heavily selenium-doped 3C-SiC (F-43m, doping concentration 3.0×10²¹ cm⁻³, 6.25% C-site substitution), periodically doped with neutral impurities, r2SCAN cell parameters from before doping, excluding SOC
functional: LAK on r2SCAN geometries
remark: not checked against measurements
rms electron–impurity matrix element times supercell volume at momentum transfer 1.44 Å⁻¹, 0.00 eV from the band edge: 170 eV Å³

As-doped ZnO (P63mc, 6.25% of Zn sites substituted, 2.6×10²¹ cm⁻³), neutral dopants in periodic images, cell of undoped host at r2SCAN, Cs, no SOC
functional: HSE06 on r2SCAN geometries
remark: not checked against measurements
rms electron–impurity matrix element times supercell volume at momentum transfer 0.60 Å⁻¹, 1.05 eV from the band edge: 170 eV Å³

MgZnO2 (Pmc2₁) containing 6.6×10²⁰ cm⁻³ Sn dopants on Mg sites (Sn occupancy of 3.12% of the Mg sites), ordered alloy phase, periodic dopants in the neutral charge state, undoped r2SCAN lattice vectors, spin-orbit effects omitted
functional: TASK on r2SCAN geometries
remark: not checked against measurements
rms electron–impurity matrix element times supercell volume at momentum transfer 0.56 Å⁻¹, 0.78 eV from the band edge: 250 eV Å³

2H-WS2 (P63/mmc) with Se on 2.08% of the S sites (7.7×10²⁰ cm⁻³), bulk layered crystal, periodic array of neutral dopants, at the undoped r2SCAN+rVV10 lattice, no spin-orbit coupling
functional: r2SCAN on r2SCAN+rVV10 geometries
remark: not checked against measurements
rms electron–impurity matrix element times supercell volume at momentum transfer 0.66 Å⁻¹, 0.00 eV from the band edge: 6 eV Å³

Zn2SnO4 (P4122) with H/(H+O) = 1.56% (7.7×10²⁰ cm⁻³), q = 0 dopants repeated periodically, site bonded to 3 Zn and 1 Sn, r2SCAN lattice constants of the undoped host, site point group 1, spin-orbit omitted
functional: LAK on r2SCAN geometries
remark: not checked against measurements
rms electron–impurity matrix element times supercell volume at momentum transfer 0.63 Å⁻¹, 1.11 eV from the band edge: 130 eV Å³

3C polytype of SiC (F-43m) in which oxygen substitutes for 1.56% of the silicon atoms (7.6×10²⁰ dopants per cm³), periodically arranged neutral dopants, cell fixed to the undoped r2SCAN one, site point group mm2, spin-orbit interaction omitted
functional: TASK on r2SCAN geometries
remark: not checked against measurements
rms electron–impurity matrix element times supercell volume at momentum transfer 1.44 Å⁻¹, 0.00 eV from the band edge: 28 eV Å³

GaP (F-43m) with O on 1.56% of the P sites (3.9×10²⁰ cm⁻³), periodic array of neutral dopants, at the undoped r2SCAN lattice, no spin-orbit coupling
functional: r2SCAN
remark: not checked against measurements
rms electron–impurity matrix element times supercell volume at momentum transfer 1.15 Å⁻¹, 0.03 eV from the band edge: 37 eV Å³

bulk InAs (F-43m) in which 3.12% of the indium sites are occupied by aluminum (impurity density 5.6×10²⁰ cm⁻³), periodic dopant array, charge state q = 0, cell fixed to the undoped r2SCAN+rVV10 lattice, no SOC
functional: TASK on r2SCAN geometries
remark: not checked against measurements
rms electron–impurity matrix element times supercell volume at momentum transfer 0.90 Å⁻¹, 1.27 eV from the band edge: 38 eV Å³

2H-CdSe (P6₃mc) with Al substituting for 2.78% of the Cd, 4.9×10²⁰ cm⁻³, periodic dopant array, charge state q = 0, cell fixed to the undoped r2SCAN+rVV10 lattice, no SOC
functional: LAK on r2SCAN geometries
remark: not checked against measurements
rms electron–impurity matrix element times supercell volume at momentum transfer 0.45 Å⁻¹, 0.98 eV from the band edge: 78 eV Å³

Ga-doped AlN (P63mc, 2.78% of Al sites substituted, 1.3×10²¹ cm⁻³), periodically doped with neutral impurities, r2SCAN cell parameters from before doping, excluding SOC
functional: TASK on r2SCAN geometries
remark: not checked against measurements
rms electron–impurity matrix element times supercell volume at momentum transfer 0.63 Å⁻¹, 0.80 eV from the band edge: 31 eV Å³

Zn2SnO4 (P4122) with Ta on 6.25% of the Sn sites (7.7×10²⁰ cm⁻³), periodic array of neutral dopants, at the undoped r2SCAN lattice, no spin-orbit coupling
functional: TASK on r2SCAN geometries
remark: not checked against measurements
rms electron–impurity matrix element times supercell volume at momentum transfer 0.63 Å⁻¹, 1.11 eV from the band edge: 36 eV Å³

rhombohedral (R3m) InGaZnO4 in which 1% of the O is replaced by F ([F] = 4.9×10²⁰ cm⁻³), Ga–Zn layer-segregated crystal, periodically repeated neutral dopant, 3m-symmetric site next to 1 Ga and 3 Zn, fixed undoped r2SCAN cell, no spin–orbit coupling
functional: LAK on r2SCAN geometries
remark: not checked against measurements; another form is close in energy, and other methods may prefer it
rms electron–impurity matrix element times supercell volume at momentum transfer 0.50 Å⁻¹, 0.80 eV from the band edge: 56 eV Å³

MgZnO2 in space group Pmc2₁ doped to 2.6×10²¹ cm⁻³ with Si on the Mg sublattice (12.5% of sites), ordered alloy phase, periodic dopants in the neutral charge state, undoped r2SCAN lattice vectors, spin-orbit effects omitted
functional: r2SCAN
remark: not checked against measurements
rms electron–impurity matrix element times supercell volume at momentum transfer 0.96 Å⁻¹, 1.88 eV from the band edge: 34 eV Å³

W-doped Zn2SnO4 (P4122), 6.25% W_Zn, 1.5×10²¹ cm⁻³, periodic neutral impurity centers of point group 2, first coordination shell of 6 O, pristine r2SCAN lattice vectors, non-SOC calculation
functional: TASK on r2SCAN geometries
remark: not checked against measurements
rms electron–impurity matrix element times supercell volume at momentum transfer 0.81 Å⁻¹, 1.69 eV from the band edge: 13 eV Å³

heavily sulfur-doped 3C-SiC (F-43m, doping concentration 1.5×10²¹ cm⁻³, 3.12% C-site substitution), periodically doped with neutral impurities, r2SCAN cell parameters from before doping, excluding SOC
functional: TASK on r2SCAN geometries
remark: not checked against measurements
rms electron–impurity matrix element times supercell volume at momentum transfer 1.44 Å⁻¹, 0.00 eV from the band edge: 130 eV Å³

MgZnO2 (Pmc21) with Ga on 12.5% of the Mg sites (2.6×10²¹ cm⁻³), ordered alloy, periodic array of neutral dopants, at the undoped r2SCAN lattice, no spin-orbit coupling
functional: TASK on r2SCAN geometries
remark: not checked against measurements
rms electron–impurity matrix element times supercell volume at momentum transfer 0.96 Å⁻¹, 1.88 eV from the band edge: 73 eV Å³